hexagonal Sr$_5$Al$_6$ intermetallic (space group No. 187), lanthanum replacing strontium ($\mathrm{La_{Sr}}$) (14-fold site), 1-in-20 replacement
functional: r2SCAN
substitution energy: -0.64 eV

A15 V3Au (space group Pm-3n), Pd substituting for Au, 1 in 8
functional: MS-PBEl
remark: doubtful: it includes the strain energy of another functional's geometry
substitution energy: -0.43 eV

monoclinic CsSbF$_4$ (space group No. 5), bromine replacing fluorine ($\mathrm{Br_{F}}$) (1-fold site), 1-in-16 replacement
functional: optB88-vdW
remark: doubtful: it includes the strain energy of another functional's geometry
substitution energy: 2.29 eV

monoclinic ordered InP$_{0.6}$As$_{0.4}$ (space group No. 12), selenium replacing phosphorus ($\mathrm{Se_{P}}$) (site 2 of 2), 1-in-9 replacement
functional: r2SCAN
substitution energy: -1.37 eV

monoclinic Hf$_2$Ni$_3$Cu$_4$ intermetallic (space group No. 12), zirconium replacing hafnium ($\mathrm{Zr_{Hf}}$), 1-in-8 replacement
functional: LDA
remark: doubtful: it includes the strain energy of another functional's geometry
substitution energy: 0.15 eV

rhombohedral Au$_7$In$_6$Sn$_2$ intermetallic (space group No. 146), germanium replacing tin ($\mathrm{Ge_{Sn}}$) (10-fold site), 1-in-4 replacement
functional: r²SCAN+SOC
remark: doubtful: it includes the strain energy of another functional's geometry
substitution energy: 0.24 eV

Sr2Pt3AgSb4 (space group C222), K substituting for Sr, 1 in 6
functional: OFR2
remark: doubtful: it includes the strain energy of another functional's geometry
substitution energy: 1.59 eV

TiPdNi2Ge2 (space group P4mm), Zn substituting for Ge (next to 4 Ni, 4 Pd and 1 Ti), 1 in 8
functional: PET-OMat-S (machine-learned potential)
substitution energy: 0.52 eV

RbKMg2H6 (space group P4/mmm), Ba substituting for K, 1 in 4
functional: optB86b-vdW
remark: doubtful: it includes the strain energy of another functional's geometry
substitution energy: -0.08 eV

L12 TaCo$_3$, tungsten replacing tantalum ($\mathrm{W_{Ta}}$), 1-in-8 replacement
functional: r²SCAN+SOC
substitution energy: 0.79 eV

perovskite KTaO$_3$, radium replacing potassium ($\mathrm{Ra_{K}}$), 1-in-8 replacement
functional: r²SCAN+D3(BJ)-ATM
remark: doubtful
substitution energy: -1.10 eV

trigonal Zn$_3$S$_2$Se (space group No. 156), bismuth replacing selenium ($\mathrm{Bi_{Se}}$), 1-in-4 replacement
functional: PBEsol
substitution energy: 2.89 eV

tetragonal Rb$_2$SrCdAs$_2$ (rubidium strontium cadmium arsenide) (space group No. 115), lithium replacing cadmium ($\mathrm{Li_{Cd}}$), 1-in-4 replacement
functional: r²SCAN+D3(BJ)
substitution energy: 0.58 eV

Sr2InSn (space group P21/m), La substituting for Sr (next to 4 In and 3 Sn), 1 in 16
functional: SevenNet-l3i5 (machine-learned potential)
substitution energy: -0.21 eV

rhombohedral Ba$_2$LaTaO$_6$ (barium lanthanum tantalum oxide) (space group No. 148), strontium replacing tantalum ($\mathrm{Sr_{Ta}}$), 1-in-4 replacement
functional: PBEsol
substitution energy: 9.17 eV

tetragonal MgMo$_2$Si$_2$ (magnesium molybdenum silicide) (space group No. 127), tantalum replacing molybdenum ($\mathrm{Ta_{Mo}}$), 1-in-12 replacement
functional: LDA
remark: doubtful: it includes the strain energy of another functional's geometry
substitution energy: 0.00 eV

LN-type ZnTiO$_3$, cadmium replacing zinc ($\mathrm{Cd_{Zn}}$), 1-in-8 replacement
functional: SevenNet-0 (machine-learned potential)
substitution energy: 0.84 eV

Ac3O4I (space group P4/mmm), Te substituting for I, 1 in 4
functional: r²SCAN+D3(BJ)-ATM
substitution energy: 2.38 eV

Zr3TiWSi3 (space group P-6c2), Hf substituting for Zr, 1 in 12
functional: AM05
remark: doubtful: it includes the strain energy of another functional's geometry
substitution energy: 0.07 eV

trigonal CsCu$_3$O$_2$ (cesium copper oxide) (space group No. 164), manganese replacing copper ($\mathrm{Mn_{Cu}}$), 1-in-18 replacement
functional: r²SCAN+rVV10
remark: doubtful: it includes the strain energy of another functional's geometry
substitution energy: -0.25 eV

Pd2AgSe4 (space group I41/amd), Au substituting for Ag, 1 in 4
functional: PBEsol
substitution energy: 0.08 eV

Ti2NbAl9 (space group C2/m), Sn substituting for Al (site 2 of 5), 1 in 27
functional: r2SCAN
substitution energy: 0.57 eV

triclinic Ga$_6$AlSb$_7$ (gallium aluminum antimonide) (space group No. 1), cadmium replacing gallium ($\mathrm{Cd_{Ga}}$) (site 5 of 6), 1-in-12 replacement
functional: LDA
remark: doubtful: it includes the strain energy of another functional's geometry
substitution energy: 0.59 eV

stannite Cu2MnSnSe4 (space group I-42m), Pb substituting for Sn, 1 in 4
functional: PBEsol
substitution energy: 0.35 eV

PdSe2 (space group Pa-3), As substituting for Pd, 1 in 8
functional: MACE-MPA-0 (machine-learned potential)
substitution energy: 1.30 eV

rhombohedral ordered Ga$_{0.75}$Al$_{0.25}$P$_{0.5}$Sb$_{0.5}$ (space group No. 160), cadmium replacing gallium ($\mathrm{Cd_{Ga}}$) (site 1 of 3), 1-in-12 replacement
functional: HSE06
substitution energy: 0.57 eV

tilasite (CaMgAsO$_4$F), bismuth replacing calcium ($\mathrm{Bi_{Ca}}$), 1-in-4 replacement
functional: MACE-MPA-0+D3(BJ) (machine-learned potential)
substitution energy: 4.53 eV

triclinic Hf$_3$Ge (hafnium germanide) (space group No. 1), silicon replacing germanium ($\mathrm{Si_{Ge}}$), 1-in-8 replacement
functional: PET-MAD-S 1.6 (machine-learned potential)
substitution energy: -0.12 eV

tetragonal Hf$_2$Ge (hafnium germanide) (space group No. 140), lanthanum replacing hafnium ($\mathrm{La_{Hf}}$), 1-in-16 replacement
functional: PET-OMAD-S (machine-learned potential)
substitution energy: 1.58 eV

rhombohedral Zn$_2$In$_2$S$_5$ (zinc indium sulfide) (space group No. 160), bromine replacing sulfur ($\mathrm{Br_{S}}$) (next to 1 Zn), 1-in-20 replacement
functional: r²SCAN+D3(BJ)
substitution energy: 0.76 eV

orthorhombic La$_5$AuSn$_2$ intermetallic (space group No. 55), antimony replacing tin ($\mathrm{Sb_{Sn}}$), 1-in-8 replacement
functional: r²SCAN+SOC
remark: doubtful: it includes the strain energy of another functional's geometry
substitution energy: -0.89 eV

hexagonal Ti$_5$Sn$_3$ intermetallic (space group No. 193), manganese replacing tin ($\mathrm{Mn_{Sn}}$), 1-in-12 replacement
functional: MACE-MPA-0 (machine-learned potential)
substitution energy: 0.96 eV